First-principles data

harmonic transition-state theory on RPBE//rev-vdW-DF2 predicts that the reaction Mo((CH3)3CN)2(N(CH3)2)2* + O* → Mo(CH3C(CH2)(CH3)N)((CH3)3CN)(N(CH3)2)2* + OH* on Mo(111) has a lg(k<sub>f</sub>/s⁻¹) at 200 °C, site-normalised, unit coverages of 6.0, a lg(k<sub>f</sub>/s⁻¹) at 300 °C, site-normalised, unit coverages of 7.2, a lg(k<sub>f</sub>/s⁻¹) at 400 °C, site-normalised, unit coverages of 8.1 and a log10 of the reverse rate coefficient in s⁻¹ per surface site at 300 °C, for unit coverages of the reacting species of 7.7.
harmonic transition-state theory on optB88-vdW//rev-vdW-DF2 gives CH<sub>3</sub>CH<sub>2</sub>CH<sub>2</sub>CH<sub>2</sub>* → CH<sub>3</sub>CH<sub>2</sub>CHCH<sub>2</sub>* + H* on Ru(10-11) (remark: the same calculation in rev-vdW-DF2 missed its lab check on barriers) a log10(k<sub>f</sub>/s⁻¹) at 200 °C of 11.5, a log10(k<sub>f</sub>/s⁻¹) at 300 °C of 11.8, a log10(k<sub>f</sub>/s⁻¹) at 400 °C of 12.0 and a log10 of the reverse rate coefficient in s⁻¹ per surface site at 300 °C, for unit coverages of the reacting species of 7.2.
harmonic transition-state theory on optB88-vdW//rev-vdW-DF2 gives RhO(CH<sub>2</sub>CHCHCH<sub>2</sub>)* → Rh(CH<sub>2</sub>CHCHCH<sub>2</sub>)* + O* on Rh(211) (remark: the same calculation in rev-vdW-DF2 missed its lab check on barriers) a log10(k<sub>f</sub>/s⁻¹) at 200 °C of 11.0, a log10(k<sub>f</sub>/s⁻¹) at 300 °C of 11.5, a log10(k<sub>f</sub>/s⁻¹) at 400 °C of 11.8 and a log10 of the reverse rate coefficient in s⁻¹ per surface site at 300 °C, for unit coverages of the reacting species of 8.4.